DFT results

Task: estimate the HSEsol result for WTa₂S₂Se₄ [P3m1].
Answer: calculated energy gap 0.0 eV

Task: estimate the optB88-vdW result for MoCoGe [Pnma] (under an applied pressure of 6 GPa).
Answer: density of states N(E) averaged over approximately E_F ± 0.4 eV 0.890 states/eV per atom

Task: estimate the PBEsol result for Ce2PdIn8 [P4/mmm].
Answer: net magnetic moment μ 0.1 μB/atom

Task: estimate the PBEsol result for TiAlRu [Pmma].
Answer: density of states N(E) averaged over approximately E_F ± 0.4 eV 0.660 states/eV per atom, G_Hill 65.18 GPa, VRH-averaged elastic modulus E 171.0 GPa, polycrystalline Poisson's ratio ν (Hill average) 0.311, longitudinal acoustic velocity (polycrystalline average) 6.013 km s⁻¹ and polycrystalline transverse sound velocity 3.146 km s⁻¹

Task: estimate the r2SCAN result for zircon-type ScVO₄ [I4₁/amd] (-2.4% strain applied along the [001] axis).
Answer: optical transition energy (median) 6.915 eV, strain energy per atom 5.975 meV per atom and applied uniaxial stress (σ > 0 for tension) -6.735 GPa

Task: estimate the LDA result for NbAg₃ [P4/nmm].
Answer: density of states N(E) averaged over approximately E_F ± 0.2 eV 0.426 states/eV per atom

Task: estimate the HSE06 result for Cu₂TiSeTe₂ [Cmc2₁] (-1.5% strain applied along the [010] axis).
Answer: calculated energy gap 0.0 eV

Task: estimate the SevenNet-l3i5 (machine-learned potential) result for TiTe3 [P4/mmm] (+1% biaxial strain in the (110) plane).
Answer: V/N 28 A^3/atom

Q: What does MACE-MPA-0 (machine-learned potential) give for Fe₃CoSi₄ [R3] ((0001) in-plane biaxial strain of +2.4%)?
A: The V/N is 11 A^3/atom.

Q: What does HSE06 give for RbHg2GaTe4 [I222] (on the lattice of RbHg2InTe4)?
A: The electron effective mass m* is 0.24 mₑ.

Q: What does PBEsol give for NaLiZnS₂ [P3m1]?
A: The bulk modulus B_0 is 43 GPa.

Task: estimate the DD-PBE0 result for C₆H₈N₂O₂ [P2₁/c] (under an applied pressure of 3 GPa).
Answer: calculated smallest valence-to-conduction band gap at the same k-point 4.189 eV

Q: What does r2SCAN+D3(BJ) give for C21H12OSe2 [P2/c]?
A: The m_h* (harmonic average over directions) is 1.272 mₑ.

Task: estimate the PBEsol result for ScMnFe₂C [P4/mmm] (remark: doubtful).
Answer: lowest optical phonon frequency at Γ (imaginary shown as negative) 149.1 cm-1

Task: estimate the HSE06 result for CdCrSi₄O₁₀ [P4/ncc].
Answer: net magnetic moment μ 0.2 μB/atom

Task: estimate the HSE06 result for Pt₂Zr₂O [P4/mmm].
Answer: calculated energy gap 0.0 eV

Q: What does PBEsol give for Cd5Hg3S8 [P3m1] (+0.8% biaxial strain in the (11-20) plane)?
A: The V/N is 25 A^3/atom.

Q: What does r2SCAN+rVV10 give for Ni₂SbAsO₈ [Imm2]?
A: The net magnetic moment μ is 0.2 μB/atom.

Task: estimate the PBEsol result for Ca₃TaO₆ [C2/m] ((100) in-plane biaxial strain of +1.5%).
Answer: V/N 14 A^3/atom

Q: What does MACE-MPA-0 (machine-learned potential) give for NiF₃ [Pm3̄m]?
A: The bulk modulus B_0 is 50 GPa.

Q: What does HSE06 give for NiTa2O6 [P-421m] (remark: doubtful: it includes the strain energy of another functional's geometry)?
A: The energy per atom referenced to the P42/mnm atomic arrangement is 21.85 meV per atom.

Q: What does HSE06+BSE give for BaSiP₂O₈ [C2/m] ((001) biaxial strain, ε_∥ = -2.4%, ε_⊥ = 0)?
A: The refractive index n at 589 nm with electron-hole interaction is 1.730.

Task: estimate the r2SCAN result for chalcopyrite CuGaS₂.
Answer: Debye temperature from elastic constants 370.5 K
Measurements on it find a Debye temperature of 356 K (limit T to 0 K).

Task: estimate the SevenNet-0 (machine-learned potential) result for MgZnPb₂P₄O₁₆ [C2/m].
Answer: bulk modulus B_0 59 GPa